When SiH₃N(CH₃)₂* → SiH₂N(CH₃)₂* + H* on Ni/Si-terminated NiSi(111) with 0.6 iPr-dad per nm² (1.54 nm² cell, iPr-dad: 1,4-diisopropyl-1,4-diazabutadiene) is calculated with r2SCAN+rVV10//rev-vdW-DF2 (remark: the same calculation in rev-vdW-DF2 missed its lab check on clean surfaces' barriers; the clean surface's value is doubtful; the clean surface's cell may differ in width; it binds differently on the clean surface), the transition-state energy relative to that on the clean surface, both referenced to the gas phase is -0.15 eV.

We ran optB88-vdW//rev-vdW-DF2 on the reaction Ru(PhEt)(chd)* → Ru(cyclo[C(CH2CH2)CHCHCHCHCH])(chd)* + H* on Ru(10-15) precovered with 5.9 O per nm² (1.69 nm² cell, PhEt: ethylbenzene, chd: 1,3-cyclohexadiene) (remark: the same calculation in rev-vdW-DF2 missed its lab check on clean surfaces' barriers; the layer rearranges into a higher form than its reference, and a lower one may exist; the search may have missed a lower arrangement of the layer; the clean surface was searched harder than the layer) and found that its transition-state energy relative to that on the clean surface, both referenced to the gas phase is 2.19 eV.

When SiH₃N(CH₃)₂* → SiH₂N(CH₃)₂* + H* on Co/Si-terminated CoSi(100) with 0.6 iPr-dad per nm² (1.56 nm² cell, iPr-dad: 1,4-diisopropyl-1,4-diazabutadiene) is calculated with optB88-vdW//rev-vdW-DF2 (remark: the same calculation in rev-vdW-DF2 missed its lab check on clean surfaces' barriers; the clean surface's cell may differ in width; the top lies below the separated reactants or products), the transition-state energy relative to that on the clean surface, both referenced to the gas phase is -0.13 eV.

When the reaction Mo(C6H6)2* + O* → Mo(cyclo[CCHCHCHCHCH])(C6H6)* + OH* on Mo(110) precovered with 9.1 O per nm² (cell cross-section 1.75 nm^2) is calculated with RPBE//rev-vdW-DF2 (remark: the barrier may be far too high, as the path may not begin at the reactant's lowest pose; the clean surface's cell may differ in width), the transition-state energy relative to that on the clean surface, both referenced to the gas phase is 1.06 eV.

We ran optB88-vdW//rev-vdW-DF2 on the dissociation of adsorbed HCOOH to adsorbed CHOH and O on Ir(111) with 3.1 preadsorbed acetylacetonate ligands per nm² (1.61 nm² cell, acac: acetylacetonate) (remark: the same calculation in rev-vdW-DF2 missed its lab check on clean surfaces' barriers; the layer has a lower arrangement that the search missed; counts from the reactant's rearranged layer; the top may be too high, as its layer is in a higher form than the reactant's; the search may have missed a lower arrangement of the layer; it binds differently on the clean surface; the clean surface's cell may differ in width) and found that its transition-state energy relative to that on the clean surface, both referenced to the gas phase is 0.95 eV.

When the dissociation of adsorbed RhCl₃ into adsorbed RhCl₂ and Cl on Si-precovered Rh(111) (9.9 Si atoms per nm²) (cell cross-section 1.01 nm^2) is calculated with optB88-vdW//rev-vdW-DF2 (remark: the same calculation in rev-vdW-DF2 missed its lab check on clean surfaces' barriers; the clean surface's value is doubtful), the transition-state energy relative to that on the clean surface, both referenced to the gas phase is -1.68 eV.

We ran optB88-vdW//rev-vdW-DF2 on the reaction Rh(Me-amd)(CO)* → Rh(Me-amd)* + CO* on Si-terminated MnP-type RhSi(011) (axes b < a < c) precovered with 15.2 Si per nm² (1.58 nm² cell, Me-amd: N,N'-dimethylacetamidinate) (remark: the same calculation in rev-vdW-DF2 missed its lab check on clean surfaces' barriers; the barrier may be far too high, as the path may not begin at the reactant's lowest pose; the surface itself rearranges) and found that its transition-state energy relative to that on the clean surface, both referenced to the gas phase is -1.02 eV.

We ran RPBE//rev-vdW-DF2 on TiCl₄(ads) → TiCl₃(ads) + Cl(ads) on TiSi₂(111) (C54 phase, Si termination, H precoverage 17.6 nm⁻²) (cell cross-section 1.36 nm^2) (remark: the layer has a lower arrangement that the search missed; the barrier may be too high, as the path starts above the reactants' lowest state; the surface itself rearranges; the search may have missed a lower arrangement of the layer; may include a further rebuilding of the surface; it binds differently on the clean surface) and found that its transition-state energy relative to that on the clean surface, both referenced to the gas phase is 0.74 eV.

When SiH₃CH₃* → CH₃* + SiH₃* on Br-precovered, Si-terminated NbSi₂(101̄2) (6.5 Br/nm²) (cell cross-section 1.53 nm^2) is calculated with rev-vdW-DF2 (remark: this method missed its lab check on clean surfaces' barriers; the surface itself rearranges; the layer rearranges into a higher form than its reference, and a lower one may exist; the clean surface was searched harder than the layer; it binds differently on the clean surface), the transition-state energy relative to that on the clean surface, both referenced to the gas phase is 1.08 eV.

When the reaction Si2H6* → 2 SiH3* on Si-terminated CoSi2(111) precovered with 3.4 (EtCp) per nm² (cell cross-section 1.49 nm^2) is calculated with optB88-vdW//rev-vdW-DF2 (remark: the same calculation in rev-vdW-DF2 missed its lab check on clean surfaces' barriers; the layer has a lower arrangement that the search missed; DFT didn't follow the whole path; the clean surface's cell may differ in width), the transition-state energy relative to that on the clean surface, both referenced to the gas phase is 1.26 eV.

We ran optB88-vdW//rev-vdW-DF2 on the reaction Ni(iPr-amd)2* → Ni(iPr-amd)* + iPr-amd* on Al/Ni-terminated NiAl(110) precovered with 1.8 CH3CH(CH2)CH3 per nm² (1.64 nm² cell, iPr-amd: N,N'-diisopropylacetamidinate) (remark: the same calculation in rev-vdW-DF2 missed its lab check on clean surfaces' barriers; the barrier may be far too high, as the path may not begin at the reactant's lowest pose; the surface itself rearranges; the layer rearranges into a higher form than its reference, and a lower one may exist; the clean surface was searched harder than the layer; it binds differently on the clean surface) and found that its transition-state energy relative to that on the clean surface, both referenced to the gas phase is 1.36 eV.

When the reaction SiH2I2* → SiH2I* + I* on Si-terminated Mo3Si(110) precovered with 8.9 Si per nm² (1.35 nm² cell) is calculated with rev-vdW-DF2 (remark: this method missed its lab check on clean surfaces' barriers; DFT didn't follow the whole path; it binds differently on the clean surface), the transition-state energy relative to that on the clean surface, both referenced to the gas phase is 1.33 eV.

We ran RPBE//rev-vdW-DF2 on SiHCl₃* dissociation into SiHCl₂* and Cl* on the Si-terminated (112) surface of tetragonal WSi₂ with 14.5 preadsorbed F atoms per nm² (cell cross-section 1.24 nm^2) (remark: the layer has a lower arrangement that the search missed; the surface itself rearranges; counts from the reactant's rearranged layer; the top may be too high, as its layer is in a higher form than the reactant's; may include a further rebuilding of the surface; only an estimate, as no saddle converged; it binds differently on the clean surface) and found that its transition-state energy relative to that on the clean surface, both referenced to the gas phase is 2.00 eV.

We ran RPBE//rev-vdW-DF2 on the formation of AlH(CH₃)* and CH₃* from AlH(CH₃)₂* on the Al/Ir-terminated (110) facet of IrAl already carrying 15.6 Ir adatoms per nm² (cell cross-section 1.02 nm^2) (remark: the clean surface was searched harder than the layer; the clean surface's value is doubtful; further bonds break past the saddle) and found that its transition-state energy relative to that on the clean surface, both referenced to the gas phase is -0.33 eV.

When dissociation of adsorbed AlCl₃ into AlCl₂* and Cl* on the Al/Rh-terminated (110) surface of RhAl at a Cl precoverage of 5.9 nm⁻² (cell cross-section 1.01 nm^2) is calculated with rev-vdW-DF2 (remark: this method missed its lab check on clean surfaces' barriers; the saddle has no imaginary mode on a rigid slab; the layer rearranges into a higher form than its reference, and a lower one may exist), the transition-state energy relative to that on the clean surface, both referenced to the gas phase is 1.36 eV.

When the reaction AlH3(N(CH3)3)* → AlH2(N(CH3)3)* + H* on Al-terminated Al3Ta(110) precovered with 17.2 Al per nm² (cell cross-section 1.4 nm^2) is calculated with RPBE//rev-vdW-DF2 (remark: the clean surface's value is doubtful), the transition-state energy relative to that on the clean surface, both referenced to the gas phase is 0.98 eV.

When the reaction AlH(CH3)2* → Al(CH3)2* + H* on Al-terminated RuAl(100) precovered with 2.5 acac per nm² (1.61 nm² cell, acac: acetylacetonate) is calculated with rev-vdW-DF2 (remark: this method missed its lab check on clean surfaces' barriers; the barrier may be too high, as the path starts above the reactants' lowest state; the layer rearranges into a higher form than its reference, and a lower one may exist; the clean surface's cell may differ in width), the transition-state energy relative to that on the clean surface, both referenced to the gas phase is 0.99 eV.

We ran r2SCAN+rVV10//rev-vdW-DF2 on the reaction IrF6* → IrF5* + F* on Si-terminated IrSi(011) (axes b < a < c) precovered with 19.1 Ir per nm² (1.57 nm² cell) (remark: the same calculation in rev-vdW-DF2 missed its lab check on clean surfaces' barriers; the surface itself rearranges; it binds differently on the clean surface; the clean surface's value is doubtful) and found that its transition-state energy relative to that on the clean surface, both referenced to the gas phase is 1.96 eV.

When the reaction SiH₂I₂* → SiHI₂* + H* on Ru/Si-terminated CsCl-type RuSi(110) precovered with 12.3 O per nm² (cell cross-section 0.97 nm^2) is calculated with RPBE//rev-vdW-DF2 (remark: the layer has a lower arrangement that the search missed; the surface itself rearranges; counts from the reactant's rearranged layer; the search may have missed a lower arrangement of the layer; may include a further rebuilding of the surface; it binds differently on the clean surface; the clean surface's value is doubtful), the transition-state energy relative to that on the clean surface, both referenced to the gas phase is 2.13 eV.

When the reaction Al(CH₃)₃* → Al(CH₃)₂* + CH₃* on the Al/Sc termination of Al₃Sc(111) precovered by N(CH₃)₂ at 4.3 per nm² (cell cross-section 1.16 nm^2) is calculated with optB88-vdW//rev-vdW-DF2 (remark: the same calculation in rev-vdW-DF2 missed its lab check on clean surfaces' barriers; the saddle has no imaginary mode on a rigid slab; the layer rearranges into a higher form than its reference, and a lower one may exist; the barrier may be too low, as DFT didn't follow the whole path; it binds differently on the clean surface), the transition-state energy relative to that on the clean surface, both referenced to the gas phase is 1.11 eV.